{"formula": "Al8Se5S3", "sg": "P3m1", "xc": "PBEsol+D3", "electron effective mass [mₑ]": 0.64}
{"formula": "TaNbO5 (tantalum niobium oxide)", "sg": "Pmm2", "case": "-1% [001] uniaxial strain", "xc": "PBE", "electron effective mass [mₑ]": 0.65}
{"formula": "YScN2 (yttrium scandium nitride)", "sg": "P4/mmm", "xc": "rSCAN", "remark": "doubtful", "electron effective mass [mₑ]": 0.23}
{"formula": "InAlSb2 (indium aluminum antimonide)", "sg": "P3m1", "xc": "PBEsol", "electron effective mass [mₑ]": 0.04}
{"formula": "SnPbSSe", "case": "sheet", "xc": "LDA", "electron effective mass [mₑ]": 0.13}
{"formula": "WMoO6 (tungsten molybdenum oxide)", "case": "atomically thin sheet", "xc": "r2SCAN", "electron effective mass [mₑ]": 0.54}
{"formula": "Hf3Si3N8", "sg": "Pm", "xc": "PBEsol", "electron effective mass [mₑ]": 0.68}
{"formula": "YScAlN3", "sg": "Imm2", "case": "+1.2% uniaxial strain along [001]", "xc": "r2SCAN", "electron effective mass [mₑ]": 0.33}
{"formula": "InGa3Se4 (indium gallium selenide)", "sg": "P3m1", "xc": "LDA", "electron effective mass [mₑ]": 0.09}
{"formula": "Ga2PAs", "sg": "Cm", "case": "-0.8% [001] uniaxial strain", "xc": "PBEsol", "electron effective mass [mₑ]": 0.16}
{"formula": "Al2In3BN6", "sg": "Cm", "xc": "PBEsol", "electron effective mass [mₑ]": 0.17}
{"formula": "HfSn3O8 (hafnium tin oxide)", "sg": "C2/m", "case": "(001) biaxial strain, ε_∥ = +2.4%, ε_⊥ = 0", "xc": "PBEsol", "electron effective mass [mₑ]": 0.24}
{"formula": "BaCaTi2O6 (barium calcium titanium oxide)", "sg": "P4/mmm", "xc": "PBEsol", "electron effective mass [mₑ]": 0.55}
{"formula": "Cd4P6ICl", "sg": "C2", "xc": "vdW-DF-cx", "electron effective mass [mₑ]": 0.31}
{"formula": "CdZn5Te6 (cadmium zinc telluride)", "sg": "C222", "xc": "PBE", "electron effective mass [mₑ]": 0.07}
{"formula": "Li2PtH4 (lithium platinum hydride)", "sg": "I4/mmm", "xc": "PBEsol", "electron effective mass [mₑ]": 0.35}